α-cristobalite SiO2(101) with 4.9 NH2 per nm², band of the rock of NH2 bonded to Si (mixed with the motion of the slab's own bonds; Si-N stretch of NH2 bonded to Si; 4 modes per cell) at the reacting site after the step N-H* + HfCl4 → N-HfCl3* + HCl, 1.6 nm² cell | rev-vdW-DF2 (remark: not checked against measurements; one of several forms of this termination; the product may have lower forms) | IR intensity per cell from the dynamic dipole normal to the surface: 74 km/mol
clean 2×1-reconstructed Si(001) surface, band of the symmetric Si-Cl stretch of Cl bonded to Si (mixed with the motion of the slab's own bonds; Si-Si stretch of Si bonded to three Cl and Si; the lower in wavenumber of 2 such; one mode per cell) at the reacting site after the step SiHCl3(g) → SiCl3* + H* (at the two atoms of one dimer (bare Si and bare Si)), 2.4 nm² per periodic cell | r2SCAN+rVV10 (remark: not checked against measurements; the product may have lower forms; less sure, as it couples to atoms that were held) | IR intensity per cell from the dynamic dipole normal to the surface: 3.6 km/mol
amorphous Si3N4 with 4.3 NH2 and 4.3 NH per nm², band of the rock of CH3 bonded to N (mixed with the antisymmetric deformation of CH3 bonded to N; the highest in wavenumber of 4 such; 2 modes per cell) at the reacting site after the step N-H* + Hf(NMe2)4 → N-Hf(NMe2)3* + HNMe2, 1.2 nm² cell | rev-vdW-DF2 (remark: not checked against measurements; one small patch, and a learned potential made the glass; the product may have lower forms) | IR intensity per cell from the dynamic dipole normal to the surface: 20 km/mol
clean Ru(0001), band of the bend of CH bonded to two C and Ru (the 6th highest in wavenumber of 7 such; 2 modes per cell) at the reacting site after the step aniline → NHPh* + H* (aniline dissociates at a bond to H), 1.0 nm² per periodic cell | r2SCAN+rVV10 (remark: not checked against measurements; the product may have lower forms) | IR intensity per cell from the dynamic dipole normal to the surface: 0.1 km/mol
amorphous InGaZnO4 with a surface OH density of 6.9 nm⁻², band of the rock of CH3 bonded to C (mixed with the twist of CH2 bonded to C and Zn; the higher in wavenumber of 2 such; one mode per cell) at the reacting site before the step O-H* + O-ZnEt* → (O)2Zn* + C2H6 (earlier: ZnEt2 binds at O-H and loses Et as C2H6), 1.2 nm² per periodic cell | rev-vdW-DF2 (remark: not checked against measurements; one small patch, and a learned potential made the glass) | IR intensity per cell from the dynamic dipole normal to the surface: 0.0 km/mol
hydroxylated α-Al2O3(0001), with 15.3 bridging OH per nm², band of the rock of CH3 bonded to C (mixed with the bend of OH bonded to two Al; 5 modes per cell) at the reacting site after the step Ru(dmbd)(CO)3 → Ru(dmbd)(CO)2* + CO (dmbd = 2,3-dimethylbutadiene), 1.4 nm² cell | PBEsol (remark: not checked against measurements; the product may have lower forms) | IR intensity per cell from the dynamic dipole normal to the surface: 21 km/mol